First-principles data

When TlHf<sub>2</sub>C MAX phase is calculated with GGA-PBEsol (remark: doubtful), the D(E) averaged from about 0.4 eV below to about 0.4 eV above E<sub>F</sub> is 0.266 states/eV per atom.
We ran r²SCAN on Ni<sub>3</sub>RuY<sub>2</sub>P<sub>4</sub> (space group P-4m2) and found that its D(E) averaged from about 0.4 eV below to about 0.4 eV above E<sub>F</sub> is 0.410 states/eV per atom.
We ran r²SCAN on a neutral vacant As site in Pd<sub>8</sub>PtAs<sub>2</sub> (space group P-1) (simulation box of 33 atoms) and found that its D(E) averaged from about 0.4 eV below to about 0.4 eV above E<sub>F</sub> is 0.717 states/eV per atom.
We ran r²SCAN+SOC on S substituting for N in Ca2PtAuN (space group P4/mmm) (1 in 8) and found that its D(E) averaged from about 0.4 eV below to about 0.4 eV above E<sub>F</sub> is 0.374 states/eV per atom.
We ran HSEsol on Ca incorporated on the Mg sublattice in Ga<sub>2</sub>Cu<sub>2</sub>MgSr (space group C2/m) (1/4 substitution) and found that its D(E) averaged from about 0.4 eV below to about 0.4 eV above E<sub>F</sub> is 0.366 states/eV per atom.
We ran WC on PdPtLa<sub>2</sub>P<sub>2</sub> (space group Amm2) and found that its D(E) averaged from about 0.4 eV below to about 0.4 eV above E<sub>F</sub> is 0.409 states/eV per atom.
We ran LDA on a neutral vacant Au site in ZnAu<sub>2</sub>Pt (space group P4/mmm) (simulation box of 32 atoms) and found that its D(E) averaged from about 0.4 eV below to about 0.4 eV above E<sub>F</sub> is 0.220 states/eV per atom.
We ran GGA-PBEsol on P incorporated on the O sublattice in tetragonal rutile vanadium dioxide (1/16 substitution) and found that its D(E) averaged from about 0.4 eV below to about 0.4 eV above E<sub>F</sub> is 0.443 states/eV per atom, its spin polarisation near the Fermi level is 65.31 %, its M<sub>tot</sub> per cell is 6.991 μB and its maximum spin magnetic moment on a single atom is 1.018 μB.
We ran HSE06 on EuHgSnS4 (space group Ama2) and found that its D(E) averaged from about 0.4 eV below to about 0.4 eV above E<sub>F</sub> is 0.018 states/eV per atom and its maximum spin magnetic moment on a single atom is 6.926 μB.
We ran r²SCAN on Te substituting for Sb (site 1 of 2) in CsRbCd2Sb2 (space group P4mm) (1 in 8) and found that its D(E) averaged from about 0.4 eV below to about 0.4 eV above E<sub>F</sub> is 0.090 states/eV per atom.
When IrLaSiN (space group P4/nmm) is calculated with HLE17, the D(E) averaged from about 0.4 eV below to about 0.4 eV above E<sub>F</sub> is 0.797 states/eV per atom.
When Ag incorporated on the Cu sublattice in HfCuP<sub>2</sub> (space group P4/nmm) (1/8 substitution) is calculated with r²SCAN, the D(E) averaged from about 0.4 eV below to about 0.4 eV above E<sub>F</sub> is 0.253 states/eV per atom.
When Sn<sub>6</sub>CdZnTe<sub>8</sub> (space group I4/mmm) is calculated with HSE06, the D(E) averaged from about 0.4 eV below to about 0.4 eV above E<sub>F</sub> is 0.167 states/eV per atom.
We ran r²SCAN on Ni<sub>2</sub>Mo<sub>3</sub>Ru<sub>3</sub> (space group P4mm) and found that its D(E) averaged from about 0.4 eV below to about 0.4 eV above E<sub>F</sub> is 0.804 states/eV per atom.
When a neutral Y antisite on the Al site in AlScYMg (space group F-43m) (simulation box of 32 atoms) is calculated with HSE06, the D(E) averaged from about 0.4 eV below to about 0.4 eV above E<sub>F</sub> is 0.560 states/eV per atom.
When Ag incorporated on the Cu sublattice in AlCuPt<sub>2</sub> (space group Pmmm) (1/8 substitution) is calculated with HSE06, the D(E) averaged from about 0.4 eV below to about 0.4 eV above E<sub>F</sub> is 0.192 states/eV per atom.